Relaxed structures from a DFT study of interstitial Ru in Al8SbAs7 (F-43m)

They can include metastable forms and reference structures, such as a clean host or a free molecule. Learned potentials proposed many of the starting structures, and made any amorphous part.

A periodic cell (Al32As28RuSb4, charge -2), relaxed in r2SCAN with forces of up to 0.15 eV/Å left:
65
Lattice="0 11.485 0 -11.485 0 0 0 0 11.485" pbc="T T T"
As -5.741 0.015 0.012
As -8.617 2.877 0.022
As -2.862 2.885 0.002
As -11.479 5.749 0.006
Sb -5.737 5.754 0.014
As -8.602 8.628 0.007
As -2.849 8.649 0.041
Sb -0.045 11.448 0.072
Al -4.348 1.494 1.419
Al -9.994 7.133 1.413
Al -10.006 1.483 1.515
Al -7.231 4.259 1.517
Al -1.429 4.319 1.458
Al -4.237 7.255 1.512
Al -7.175 10.067 1.466
Al -1.525 9.968 1.685
As -2.906 0.172 2.819
As -11.319 8.577 2.794
As -8.624 0.002 2.906
As -11.482 2.882 2.896
As -5.739 2.904 2.901
As -8.585 5.751 2.9
As -2.839 5.776 2.886
As -5.713 8.655 2.891
Al -1.495 7.386 4.237
Al -4.088 9.981 4.247
Al -1.432 1.397 4.335
Al -7.221 1.485 4.273
Al -9.995 4.267 4.277
Al -4.275 4.34 4.329
Al -7.16 7.225 4.33
Ru -1.503 9.945 4.326
Al -10.14 10.058 4.339
Sb -0.016 5.8 5.718
Sb -5.687 11.465 5.718
As -11.4 0.119 5.782
As -8.598 2.885 5.767
As -2.854 2.886 5.763
As -5.749 5.75 5.759
As -8.62 8.648 5.758
As -2.977 8.495 5.867
Al -1.442 10.044 7.013
Al -10.018 1.474 7.23
Al -4.242 1.493 7.242
Al -7.17 4.321 7.188
Al -1.47 4.282 7.238
Al -9.996 7.253 7.243
Al -7.218 10.021 7.237
Al -4.361 7.136 7.264
As -8.604 0.017 8.646
As -11.476 2.891 8.643
As -5.742 2.881 8.627
As -8.611 5.75 8.626
As -0.012 8.656 8.587
As -2.838 11.477 8.584
As -2.855 5.753 8.655
As -5.743 8.639 8.653
Al -1.481 1.467 10.008
Al -4.24 4.257 10.007
Al -7.234 7.251 10.006
Al -10.022 10.008 10.014
Al -7.172 1.445 10.076
Al -10.049 4.319 10.072
Al -1.416 7.224 10.07
Al -4.274 10.078 10.068

A periodic cell (Al32As28RuSb4, charge -2), relaxed in r2SCAN with forces of up to 0.22 eV/Å left:
65
Lattice="0 11.485 0 -11.485 0 0 0 0 11.485" pbc="T T T"
Sb -0.034 11.426 0.009
Al -4.276 1.409 1.385
Al -7.224 4.255 1.449
Al -1.423 4.427 1.397
Al -10.168 7.139 1.41
Ru -1.468 7.146 1.417
Al -7.172 10.005 1.394
Al -10.011 1.472 1.458
Al -4.098 7.235 1.463
Al -1.512 9.827 1.49
As -5.743 2.834 2.823
As -0.008 2.883 2.817
As -8.632 5.731 2.82
As -5.717 8.579 2.817
As -2.852 11.445 2.826
As -8.598 11.469 2.83
As -2.96 5.604 2.916
As -11.354 8.683 2.905
Al -1.506 7.223 4.061
Al -7.232 1.473 4.208
Al -9.996 4.237 4.214
Al -7.172 7.152 4.25
Al -4.244 9.965 4.209
Al -1.423 1.414 4.252
Al -4.354 4.232 4.318
Al -9.996 10.072 4.322
As -8.612 2.848 5.711
As -2.857 2.845 5.716
As -5.747 5.723 5.713
Sb -0.027 5.753 5.666
As -8.603 8.582 5.719
As -2.849 8.576 5.677
As -11.482 11.47 5.714
Sb -5.742 11.464 5.712
Al -10.053 1.403 7.143
Al -7.172 4.291 7.135
Al -4.282 7.149 7.136
Al -1.429 10.004 7.138
Al -4.241 1.477 7.199
Al -1.483 4.258 7.207
Al -10.024 7.209 7.208
Al -7.243 9.965 7.205
As -11.482 2.833 8.569
As -5.749 2.848 8.576
As -8.606 5.712 8.566
As -2.859 5.738 8.614
As -5.753 8.579 8.561
As -0.028 8.572 8.609
As -8.625 11.457 8.591
As -2.866 11.47 8.563
Al -7.18 1.406 10.021
Al -1.491 1.463 9.984
Al -10.011 4.236 9.977
Al -4.253 4.232 9.965
Al -7.242 7.205 9.979
Al -10.015 9.955 9.98
Al -4.366 10.074 9.953
Al -1.454 7.142 10.165
As -2.942 8.715 11.329
As -8.599 2.84 11.449
As -11.373 5.657 11.351
As -5.751 11.473 11.447
As -2.845 2.884 11.46
Sb -5.698 5.763 11.474
As -8.636 8.569 11.472

A periodic cell (Al64As56RuSb8, charge +2), relaxed in r2SCAN:
129
Lattice="-11.485 0 11.485 0 11.485 11.485 -11.485 11.485 0" pbc="T T T"
As -2.872 2.87 0.016
Sb -5.743 5.743 0.006
As -8.614 8.613 0.014
As -5.737 2.872 2.871
As -8.613 5.748 2.871
As -2.872 5.736 2.872
As -5.749 8.612 2.871
Al -4.313 4.312 4.307
Al -7.172 7.172 4.307
Al -10.056 10.056 4.322
Al -12.916 12.915 4.322
As -8.613 2.87 5.745
As -2.872 2.874 5.732
As -5.741 5.743 5.737
As -8.612 8.613 5.73
As -2.873 8.61 5.744
As -11.485 11.486 5.75
As -14.349 8.622 5.771
As -8.622 14.348 5.771
Al -7.17 4.314 7.161
Al -9.993 7.247 7.226
Al -4.314 7.17 7.164
Al -7.245 9.995 7.226
Al -12.905 10.065 7.188
Al -10.064 12.906 7.188
Al -15.725 12.975 7.224
Al -12.973 15.726 7.225
As -8.62 0.009 8.618
As -11.478 2.865 8.617
As -5.75 2.873 8.61
As -14.358 5.746 8.625
As -8.612 5.734 8.61
As -2.875 5.747 8.611
As -17.224 8.613 8.623
As -11.49 8.613 8.611
As -5.737 8.61 8.612
As -0.009 8.619 8.617
As -14.358 11.481 8.61
As -8.612 11.49 8.611
As -2.866 11.477 8.616
As -11.48 14.358 8.61
As -5.746 14.357 8.625
As -8.614 17.224 8.624
Al -10.07 4.322 10.041
Al -7.275 7.272 9.986
Al -10.005 10.006 9.972
Al -4.322 10.068 10.04
Al -18.647 12.901 10.04
Al -12.964 12.964 9.972
Al -15.698 15.695 9.985
Al -12.903 18.646 10.039
Al -12.916 7.187 10.062
Al -15.784 10.056 10.06
Al -7.187 12.915 10.062
Al -10.056 15.785 10.059
As -8.649 2.836 11.446
As -2.835 8.649 11.446
As -11.479 5.744 11.494
As -14.359 8.613 11.486
As -8.632 8.632 11.477
As -17.227 11.49 11.494
Sb -11.484 11.485 11.486
As -5.744 11.478 11.493
As -14.338 14.338 11.477
As -8.613 14.359 11.485
Sb -17.228 17.227 11.496
As -11.491 17.227 11.493
Al -12.92 4.315 12.922
Al -10.046 7.202 12.892
Al -18.656 10.05 12.921
Al -7.203 10.048 12.893
Al -15.768 12.922 12.891
Al -4.316 12.918 12.922
Al -18.785 15.666 12.917
Al -12.921 15.767 12.892
Al -10.051 18.654 12.922
Al -15.667 18.785 12.917
Al -15.734 7.235 12.984
Al -12.979 9.99 12.972
Al -21.494 12.962 12.987
Al -9.99 12.98 12.972
Al -7.236 15.735 12.983
Al -12.962 21.493 12.988
As -11.485 2.875 14.355
As -11.474 8.61 14.357
As -20.096 11.485 14.355
As -14.361 11.495 14.357
As -8.612 11.474 14.359
As -2.875 11.484 14.356
As -17.209 14.42 14.364
As -11.495 14.359 14.36
As -20.031 17.247 14.365
Ru -17.23 17.226 14.356
As -14.42 17.207 14.363
As -17.25 20.031 14.364
As -11.485 20.095 14.356
Al -12.985 7.235 15.726
Al -15.733 9.983 15.726
Al -7.235 12.984 15.727
Al -21.457 15.703 15.75
Al -9.983 15.733 15.727
Al -15.704 21.455 15.75
Al -10.069 10.066 15.79
Al -12.905 12.902 15.788
Al -18.753 12.996 15.75
Al -12.998 18.751 15.752
Al -15.739 15.738 15.898
Al -18.72 18.718 15.902
Sb -11.473 5.748 17.208
Sb -17.221 11.496 17.209
As -11.487 11.485 17.234
Sb -5.75 11.471 17.21
As -17.231 17.227 17.22
Sb -11.496 17.22 17.213
As -8.653 8.651 17.271
As -14.32 14.319 17.267
Al -12.923 10.047 18.654
Al -10.05 12.92 18.654
Al -15.745 12.964 18.745
Al -12.966 15.743 18.746
Al -18.684 15.771 18.678
Al -21.494 18.709 18.745
Al -15.772 18.683 18.676
Al -18.712 21.491 18.747
Al -12.987 12.985 21.482
Al -15.734 15.733 21.491
Al -18.721 18.721 21.489
Al -21.469 21.468 21.481
Sb -11.485 11.485 22.957

A periodic cell (Al64As56RuSb8, atomic moments summing to 1.7 μB), relaxed in r2SCAN:
129
Lattice="-11.485 0 11.485 0 11.485 11.485 -11.485 11.485 0" pbc="T T T"
As -2.872 2.872 0.009
Sb -5.739 5.743 0.004
As -8.611 8.612 0.009
As -2.866 0.009 2.871
As -5.736 2.872 2.872
As -0.008 2.868 2.872
As -8.612 5.75 2.872
As -2.871 5.737 2.872
As -11.477 8.617 2.871
As -5.748 8.613 2.872
As -8.615 11.478 2.872
Al -4.31 4.312 4.311
Al -7.173 7.174 4.311
Al -10.053 10.054 4.312
Al -12.916 12.916 4.314
Sb -5.741 0.003 5.743
As -2.869 2.873 5.735
Sb -11.481 5.743 5.744
As -5.742 5.743 5.741
As -14.356 8.614 5.748
As -8.612 8.615 5.735
As -11.484 11.485 5.745
Sb -5.742 11.485 5.742
As -8.613 14.358 5.749
As -8.609 2.875 5.75
As -2.874 8.61 5.75
Al -7.17 4.315 7.176
Al -9.988 7.242 7.236
Al -4.314 7.171 7.176
Al -7.238 9.99 7.237
Al -12.916 10.053 7.173
Al -10.052 12.917 7.174
Al -15.728 12.981 7.236
Al -12.978 15.732 7.236
As -8.617 0.008 8.615
As -11.476 2.869 8.616
As -5.746 2.868 8.611
As -14.351 5.75 8.621
As -8.616 5.738 8.612
As -2.867 5.748 8.612
As -17.219 8.616 8.619
As -11.489 8.617 8.614
As -5.736 8.616 8.613
As -0.006 8.619 8.615
As -14.353 11.48 8.613
As -8.615 11.491 8.613
As -2.867 11.478 8.617
As -11.478 14.355 8.613
As -5.749 14.353 8.622
As -8.614 17.22 8.619
Al -7.25 7.25 9.986
Al -9.988 9.991 9.989
Al -18.654 12.912 10.05
Al -12.977 12.979 9.989
Al -15.719 15.72 9.984
Al -12.91 18.656 10.049
Al -10.055 4.314 10.052
Al -12.914 7.178 10.056
Al -15.793 10.055 10.055
Al -4.313 10.057 10.051
Al -7.176 12.915 10.056
Al -10.054 15.795 10.055
As -8.624 2.857 11.47
As -11.486 5.744 11.484
Sb -5.741 5.744 11.452
As -14.356 8.615 11.481
As -8.614 8.616 11.493
As -2.855 8.626 11.468
As -17.225 11.484 11.485
Sb -11.482 11.486 11.485
As -5.742 11.487 11.484
As -14.352 14.355 11.492
As -8.612 14.359 11.479
As -11.483 17.227 11.485
Al -12.915 4.313 12.918
Al -10.056 7.179 12.911
Al -18.657 10.054 12.918
Al -7.178 10.058 12.912
Al -15.789 12.913 12.912
Al -4.312 12.916 12.918
Al -12.911 15.79 12.914
Al -10.054 18.658 12.918
Al -15.73 7.239 12.982
Al -12.979 9.989 12.98
Al -21.48 12.975 12.983
Al -9.986 12.982 12.979
Al -18.741 15.713 12.959
Al -7.237 15.733 12.982
Al -15.71 18.745 12.957
Al -12.972 21.482 12.982
As -8.63 5.751 14.358
As -11.481 8.615 14.357
As -5.749 8.633 14.358
As -14.354 11.487 14.357
As -8.614 11.483 14.358
As -17.217 14.339 14.357
As -11.484 14.354 14.358
Ru -17.218 17.228 14.371
As -14.337 17.22 14.358
Al -12.98 7.238 15.732
Al -15.731 9.988 15.733
Al -18.729 12.979 15.735
Al -7.236 12.982 15.733
Al -21.476 15.725 15.734
Al -9.986 15.733 15.732
Al -12.976 18.73 15.736
Al -15.724 21.479 15.735
Al -10.058 10.059 15.793
Al -12.908 12.91 15.792
Al -15.765 15.767 15.836
Al -18.687 18.688 15.834
Sb -11.484 5.743 17.225
As -8.631 8.631 17.244
As -11.483 11.485 17.232
As -14.336 14.336 17.243
As -17.226 17.229 17.255
Al -12.919 10.052 18.657
Al -10.05 12.92 18.658
Al -15.737 12.973 18.733
Al -12.972 15.737 18.733
Al -18.661 15.791 18.665
Al -21.481 18.718 18.733
Al -15.788 18.664 18.666
Al -18.717 21.483 18.733
Al -12.981 12.984 21.477
Al -15.731 15.733 21.477
Al -18.719 18.721 21.477
Al -21.47 21.473 21.477
Sb -11.483 11.487 22.963

A periodic cell (Al64As56RuSb8, charge -1, atomic moments summing to 0.8 μB), relaxed in r2SCAN:
129
Lattice="-11.485 0 11.485 0 11.485 11.485 -11.485 11.485 0" pbc="T T T"
Sb -0.021 0.017 0.015
As -2.892 2.888 0.009
As -8.621 8.619 0.001
As -2.892 0.009 2.892
As -5.744 2.881 2.873
As -0.016 2.885 2.89
As -8.613 5.749 2.874
As -2.883 5.739 2.875
As -11.48 8.62 2.868
As -5.751 8.609 2.874
As -8.624 11.476 2.867
Al -4.308 4.303 4.316
Al -7.177 7.175 4.317
Al -10.063 10.059 4.317
Al -12.927 12.921 4.319
As -8.614 2.871 5.749
As -5.744 5.74 5.746
As -8.62 8.616 5.743
As -2.874 8.609 5.748
Sb -5.745 11.485 5.741
As -11.494 11.488 5.752
As -14.359 14.355 5.754
Al -7.176 4.308 7.18
Al -9.998 7.234 7.24
Al -4.311 7.172 7.179
Al -12.93 10.045 7.174
Al -7.239 9.993 7.24
Al -10.051 12.925 7.173
Al -15.754 12.953 7.227
Al -12.956 15.751 7.226
As -8.638 0.019 8.633
As -11.487 2.871 8.617
As -8.619 5.735 8.62
As -2.868 5.745 8.614
As -11.496 8.612 8.618
As -5.739 8.615 8.617
As -0.021 8.63 8.631
As -17.032 8.695 8.626
As -14.357 11.479 8.622
As -8.618 11.491 8.618
As -2.875 11.48 8.616
As -17.233 14.35 8.616
As -11.485 14.353 8.62
As -8.691 17.028 8.633
Al -12.928 7.167 10.049
Al -7.236 7.234 9.995
Al -9.996 9.991 9.996
Al -12.981 12.977 9.987
Al -15.73 15.727 9.988
Al -10.062 4.308 10.06
Al -15.75 10.081 10.131
Al -4.313 10.057 10.06
Al -18.667 12.913 10.051
Al -7.172 12.923 10.05
Al -10.087 15.745 10.129
Al -12.917 18.664 10.051
As -8.621 2.861 11.478
As -11.493 5.743 11.488
As -14.336 8.601 11.515
As -8.616 8.61 11.492
As -2.868 8.617 11.479
As -17.238 11.494 11.504
Sb -11.491 11.487 11.493
As -5.746 11.488 11.49
As -8.606 14.332 11.515
As -14.356 14.351 11.495
Sb -17.225 17.219 11.485
As -11.497 17.235 11.504
Al -12.927 4.313 12.923
Al -10.05 7.164 12.922
Al -18.67 10.044 12.918
Al -7.17 10.044 12.922
Al -15.797 12.915 12.925
Al -4.317 12.923 12.924
Al -12.919 15.793 12.924
Al -10.047 18.668 12.917
Al -15.76 7.217 12.964
Al -12.968 9.982 12.997
Al -21.492 12.99 12.993
Al -9.988 12.965 12.998
Al -18.729 15.718 12.97
Al -7.221 15.76 12.962
Al -15.723 18.721 12.97
Al -12.995 21.487 12.993
As -20.1 17.204 14.341
As -17.21 20.093 14.341
As -11.481 8.602 14.362
As -14.354 11.487 14.361
As -8.606 11.477 14.363
As -17.226 14.35 14.354
As -11.493 14.351 14.363
As -14.354 17.22 14.355
Al -12.97 7.218 15.75
Al -15.735 9.986 15.735
Al -18.732 12.973 15.727
Al -7.223 12.968 15.748
Al -9.99 15.732 15.735
Al -12.977 18.728 15.726
Al -10.082 10.077 15.777
Al -12.919 12.913 15.805
Al -21.489 15.754 15.755
Al -15.786 15.781 15.786
Al -18.642 18.635 15.752
Al -15.76 21.481 15.758
As -8.612 8.611 17.033
As -11.492 11.487 17.24
As -20.099 14.351 17.217
As -14.355 14.351 17.227
As -17.216 17.209 17.202
Sb -11.491 17.226 17.227
As -14.356 20.092 17.218
Sb -22.92 17.288 17.279
Sb -17.292 22.919 17.279
Al -12.923 10.048 18.666
Al -10.054 12.92 18.667
Al -15.737 12.978 18.728
Al -12.985 15.733 18.73
Al -18.666 15.796 18.657
Al -15.806 18.662 18.655
Al -21.397 18.767 18.826
Al -18.773 21.403 18.829
Ru -18.909 18.916 18.868
As -17.227 14.359 20.097
As -14.366 17.225 20.094
Al -18.798 18.793 21.343
Al -12.997 12.992 21.483
Al -15.762 15.758 21.485
Al -21.492 21.486 21.491
Sb -17.295 17.298 22.898

A periodic cell (Al64As56RuSb8, charge +1, atomic moments summing to 0.9 μB), relaxed in r2SCAN:
129
Lattice="-11.485 0 11.485 0 11.485 11.485 -11.485 11.485 0" pbc="T T T"
As -2.872 2.873 -0.001
Sb -5.741 5.743 0
As -2.872 0.013 2.868
As -5.739 2.876 2.871
As -0.009 2.874 2.868
As -8.61 5.747 2.871
As -2.875 5.738 2.872
As -11.476 8.611 2.868
As -5.748 8.61 2.871
As -8.614 11.472 2.868
Al -4.314 4.314 4.311
Al -7.171 7.171 4.31
Al -10.049 10.046 4.314
Al -12.922 12.924 4.314
Sb -5.743 0.009 5.743
As -2.876 2.878 5.74
Sb -11.478 5.742 5.74
As -5.744 5.742 5.746
Sb -0.005 5.742 5.738
As -14.339 8.635 5.749
As -8.609 8.609 5.739
As -11.485 11.486 5.731
Sb -5.741 11.475 5.741
As -8.632 14.337 5.747
As -8.612 2.872 5.756
As -2.872 8.611 5.756
Al -7.17 4.314 7.178
Al -9.982 7.239 7.243
Al -4.315 7.168 7.177
Al -7.238 9.981 7.244
Al -12.902 10.069 7.183
Al -10.067 12.903 7.183
Al -15.732 12.989 7.243
Al -12.986 15.734 7.241
As -8.614 0.008 8.616
As -11.479 2.872 8.616
As -8.599 5.739 8.633
As -11.492 8.608 8.613
As -5.739 8.598 8.632
As -0.008 8.613 8.616
As -14.363 11.479 8.614
As -8.607 11.493 8.612
As -2.872 11.478 8.616
As -17.23 14.371 8.635
As -11.478 14.364 8.612
As -14.37 17.229 8.633
Al -7.264 7.264 10.027
Al -15.796 10.044 10.049
Al -10.003 10.005 9.975
Al -7.175 12.927 10.049
Al -12.962 12.963 9.976
Al -15.706 15.707 10.028
Al -10.045 15.796 10.049
Al -10.061 4.317 10.051
Al -12.925 7.175 10.05
Al -4.319 10.063 10.051
Al -18.653 12.908 10.051
Al -12.908 18.651 10.051
As -8.637 2.847 11.466
As -11.49 5.742 11.484
As -14.358 8.612 11.478
As -8.638 8.64 11.497
As -2.847 8.639 11.464
As -17.228 11.478 11.483
Sb -11.482 11.483 11.495
As -5.743 11.494 11.483
As -14.331 14.329 11.495
As -8.611 14.36 11.478
Sb -17.231 17.225 11.529
As -11.48 17.226 11.484
As -8.612 20.096 11.483
Al -12.925 4.314 12.916
Al -10.065 7.188 12.903
Al -18.657 10.044 12.915
Al -7.189 10.07 12.903
Al -15.78 12.899 12.902
Al -4.313 12.927 12.916
Al -12.906 15.781 12.902
Al -10.045 18.656 12.915
Al -15.734 7.236 12.978
Al -12.982 9.985 12.977
Al -21.489 12.966 12.989
Al -9.987 12.986 12.976
Al -18.775 15.672 12.973
Al -7.235 15.735 12.978
Al -15.679 18.782 12.972
Al -12.968 21.489 12.99
As -8.613 5.757 14.359
As -11.484 8.611 14.36
As -5.757 8.624 14.361
As -14.356 11.483 14.36
As -8.614 11.487 14.36
As -17.214 14.342 14.359
As -11.486 14.358 14.36
Ru -17.223 17.233 14.379
As -14.355 17.213 14.36
Al -12.987 7.235 15.733
Al -15.732 9.98 15.733
Al -18.74 12.967 15.744
Al -7.236 12.988 15.734
Al -21.48 15.716 15.742
Al -9.98 15.733 15.732
Al -12.975 18.741 15.744
Al -15.715 21.486 15.743
Al -10.067 10.067 15.787
Al -12.905 12.905 15.787
Al -15.741 15.732 15.833
Al -18.718 18.723 15.836
As -11.486 11.486 17.232
As -14.328 14.326 17.249
As -17.228 17.229 17.182
As -8.646 8.645 17.25
Al -18.678 15.778 18.629
Al -15.777 18.678 18.63
Al -12.918 10.052 18.66
Al -10.053 12.918 18.661
Al -15.743 12.968 18.731
Al -12.969 15.742 18.731
Al -21.489 18.712 18.731
Al -18.714 21.488 18.732
As -17.235 14.369 20.084
As -20.088 17.22 20.085
As -14.367 17.236 20.086
As -17.22 20.087 20.085
Al -12.982 12.981 21.475
Al -15.737 15.738 21.472
Al -18.717 18.717 21.473
Al -21.474 21.473 21.474
Sb -11.485 11.484 22.963

A periodic cell (Al32As28RuSb4, atomic moments summing to 1.7 μB), relaxed in r2SCAN:
65
Lattice="0 11.485 0 -11.485 0 0 0 0 11.485" pbc="T T T"
Sb -11.476 0.008 0.018
As -8.599 2.886 0.037
As -2.862 2.881 0.033
Sb -5.726 5.761 0.022
As -0.004 5.764 0.039
As -8.604 8.624 0.033
As -2.857 8.627 0.019
As -5.72 11.479 0.038
Al -4.298 1.442 1.461
Al -9.987 1.499 1.516
Al -7.213 4.271 1.514
Al -1.428 4.318 1.463
Al -10.042 7.186 1.461
Al -4.236 7.25 1.516
Al -1.48 10.004 1.515
Al -7.167 10.058 1.463
As -8.604 0.005 2.895
As -2.858 0.015 2.893
As -11.48 2.882 2.894
As -5.722 2.886 2.891
As -8.599 5.761 2.891
As -2.861 5.753 2.895
As -11.469 8.627 2.892
As -5.733 8.624 2.895
Al -1.424 1.442 4.33
Al -7.218 1.499 4.265
Al -9.986 4.268 4.266
Al -4.296 4.32 4.331
Al -7.165 7.188 4.331
Al -1.484 7.251 4.269
Al -4.235 10 4.27
Al -10.043 10.062 4.331
As -8.601 2.885 5.747
Sb -5.729 0.009 5.755
As -2.855 2.884 5.755
Sb -11.476 5.758 5.756
As -5.72 5.764 5.753
As -8.601 8.629 5.754
As -2.861 8.624 5.769
As -0.004 11.482 5.756
Al -10.07 1.415 7.17
Al -4.232 1.497 7.246
Al -7.14 4.346 7.176
Al -1.484 4.272 7.248
Al -4.298 7.187 7.199
Al -9.989 7.254 7.247
Al -7.214 10 7.248
Al -1.428 10.058 7.202
As -2.862 0.005 8.637
Ru -8.597 2.888 8.639
As -5.706 2.883 8.634
As -0.007 2.886 8.632
As -8.601 5.78 8.633
As -2.858 5.763 8.636
As -11.481 8.623 8.637
As -5.721 8.628 8.636
As -8.598 11.478 8.634
Al -1.488 1.5 10.02
Al -4.232 4.268 10.022
Al -7.218 7.255 10.022
Al -9.984 9.996 10.019
Al -7.131 1.414 10.104
Al -10.07 4.354 10.102
Al -1.425 7.187 10.076
Al -4.295 10.059 10.076

A periodic cell (Al32As28RuSb4, charge +2), relaxed in HSE06:
65
Lattice="0 11.485 0 -11.485 0 0 0 0 11.485" pbc="T T T"
As -5.73 0.011 0.032
As -2.836 2.865 0
Sb -5.747 5.734 0.035
As -11.47 5.751 0.032
As -8.617 8.646 0
Al -4.274 1.458 1.42
Al -7.297 4.184 1.432
Al -1.435 4.298 1.423
Al -10.023 7.208 1.42
Al -4.173 7.309 1.438
Al -7.184 10.047 1.423
Al -10.006 1.475 1.513
Al -1.465 10.017 1.508
As -8.588 0.004 2.884
As -2.87 0.016 2.879
As -11.477 2.893 2.884
As -5.707 2.963 2.878
As -2.939 5.722 2.9
As -8.518 5.774 2.878
Ru -5.704 5.777 2.871
As -5.759 8.542 2.9
As -11.466 8.611 2.878
Al -1.408 1.427 4.318
Al -7.242 1.534 4.263
Al -9.947 4.239 4.263
Al -1.508 7.272 4.265
Al -4.21 9.973 4.265
Al -10.054 10.074 4.318
Al -4.235 4.248 4.429
Al -7.234 7.246 4.429
Sb -5.734 0.006 5.71
Sb -11.475 5.747 5.71
As -5.725 5.756 5.719
As -11.471 0.011 5.753
As -2.823 2.831 5.797
As -8.61 2.871 5.773
As -2.844 8.638 5.774
As -8.65 8.658 5.797
Al -10.051 1.431 7.194
Al -7.179 4.302 7.178
Al -4.276 7.205 7.178
Al -1.407 10.075 7.194
Al -4.254 1.475 7.259
Al -1.462 4.266 7.253
Al -10.006 7.227 7.259
Al -7.216 10.02 7.253
As -8.597 0.021 8.62
As -11.46 2.885 8.62
As -5.738 2.892 8.63
As -8.59 5.744 8.63
As -2.865 5.758 8.622
As -11.483 8.62 8.623
As -5.723 8.616 8.623
As -2.861 11.483 8.623
Al -1.468 1.492 9.979
Al -4.202 4.234 10.011
Al -7.247 7.279 10.011
Al -9.989 10.013 9.979
Al -7.16 1.426 10.06
Al -10.055 4.322 10.06
Al -1.404 7.173 10.056
Al -4.308 10.078 10.056
Sb -11.476 0.005 11.479
As -8.652 2.829 11.461
As -2.823 8.658 11.456

A periodic cell (Al32As28RuSb4, charge +1, net moment 1 μB), relaxed in HSE06:
65
Lattice="0 11.485 0 -11.485 0 0 0 0 11.485" pbc="T T T"
Sb -11.478 0.004 0.005
As -5.731 0.011 0.002
As -2.842 2.866 0.013
As -11.47 5.751 0.003
As -8.615 8.64 0.013
Sb -5.748 5.734 0.066
Al -4.288 1.438 1.424
Al -1.415 4.308 1.425
Al -10.043 7.193 1.424
Al -7.174 10.067 1.425
Al -9.997 1.484 1.512
Al -7.288 4.193 1.492
Al -4.181 7.301 1.495
Al -1.475 10.006 1.51
As -8.598 0.002 2.881
As -2.863 0.017 2.878
As -11.48 2.883 2.881
As -5.719 2.882 2.877
As -2.858 5.737 2.885
As -8.598 5.763 2.877
Ru -5.703 5.778 2.897
As -11.465 8.618 2.877
As -5.745 8.624 2.885
Al -1.412 1.43 4.315
Al -7.236 1.502 4.267
Al -9.979 4.245 4.267
Al -1.48 7.259 4.268
Al -4.223 10.002 4.268
Al -10.051 10.069 4.315
Al -4.236 4.252 4.358
Al -7.229 7.247 4.358
As -11.471 0.011 5.75
Sb -5.734 0.008 5.749
Sb -11.474 5.747 5.749
As -5.721 5.761 5.689
As -2.834 2.846 5.779
As -8.609 2.872 5.757
As -8.636 8.648 5.779
As -2.844 8.637 5.757
Al -10.047 1.435 7.187
Al -7.167 4.314 7.15
Al -4.284 7.198 7.155
Al -1.411 10.07 7.188
Al -4.25 1.494 7.264
Al -1.478 4.263 7.259
Al -9.987 7.231 7.264
Al -7.219 10.003 7.259
As -8.6 0.018 8.621
As -2.858 0.001 8.623
As -11.463 2.881 8.621
As -5.738 2.909 8.628
As -8.572 5.744 8.628
As -2.881 5.758 8.624
As -11.48 8.623 8.623
As -5.724 8.6 8.624
Al -1.472 1.494 9.991
Al -4.218 4.247 10.033
Al -7.235 7.263 10.034
Al -9.987 10.01 9.991
Al -7.161 1.44 10.054
Al -10.041 4.321 10.054
Al -1.417 7.176 10.052
Al -4.305 10.064 10.052
As -8.634 2.848 11.473
As -2.839 8.642 11.467

A periodic cell (Al32As28RuSb4, net moment 2 μB), relaxed in HSE06:
65
Lattice="0 11.485 0 -11.485 0 0 0 0 11.485" pbc="T T T"
As -2.861 2.866 0.001
As -8.616 8.621 0.001
Al -4.305 1.431 1.423
Al -1.429 4.306 1.425
Al -10.051 7.177 1.423
Al -7.176 10.054 1.425
Al -9.997 1.485 1.496
Al -7.253 4.229 1.47
Al -4.226 7.255 1.47
Al -1.487 9.994 1.495
As -2.867 0.007 2.867
As -5.728 2.858 2.868
As -0.003 2.869 2.869
As -2.852 5.736 2.868
As -8.624 5.753 2.867
Ru -5.721 5.751 2.881
As -11.475 8.614 2.868
As -5.746 8.63 2.868
As -8.612 11.479 2.869
Al -7.24 1.495 4.247
Al -9.988 4.242 4.247
Al -1.493 7.242 4.248
Al -4.239 9.99 4.248
Al -1.426 1.425 4.304
Al -4.278 4.279 4.348
Al -7.201 7.202 4.346
Al -10.056 10.055 4.305
As -11.481 0 5.74
As -8.611 2.871 5.746
Sb -11.483 5.741 5.732
As -2.865 8.617 5.747
Sb -5.742 11.484 5.732
As -2.853 2.85 5.755
As -5.737 5.745 5.761
As -8.63 8.627 5.753
Al -10.051 1.431 7.172
Al -4.256 1.482 7.24
Al -7.175 4.307 7.173
Al -1.484 4.253 7.237
Al -9.999 7.226 7.239
Al -4.304 7.178 7.172
Al -7.228 9.996 7.236
Al -1.428 10.054 7.172
As -8.61 0.008 8.61
As -11.473 2.872 8.61
As -5.746 2.871 8.613
As -8.611 5.736 8.613
As -2.867 5.747 8.611
As -5.735 8.614 8.611
As -0.005 8.613 8.612
As -2.868 11.477 8.612
Al -1.488 1.49 9.985
Al -4.235 4.237 9.99
Al -7.246 7.246 9.99
Al -1.428 7.167 10.049
Al -9.992 9.994 9.985
Al -4.314 10.053 10.05
Al -7.17 1.429 10.051
Al -10.053 4.311 10.052
As -5.74 0.001 11.481
As -8.624 2.857 11.47
As -11.481 5.741 11.481
Sb -5.738 5.743 11.453
As -2.856 8.626 11.465
Sb -11.484 11.483 11.479
